Calculated properties

formula & symmetry & theory & G$_{VRH}$ [GPa] & isotropic Young's modulus in the Voigt–Reuss–Hill (VRH) scheme [GPa] & elastic stiffness constant C$_{11}$ [GPa] & elastic stiffness constant C$_{12}$ [GPa] & elastic stiffness constant C$_{13}$ [GPa] & elastic stiffness constant C$_{33}$ [GPa] \\
\hline
CdSiP2 & I-42d & r²SCAN & 43.02 & 110.2 & 128.2 & 59.22 & 67.46 & 110.6 \\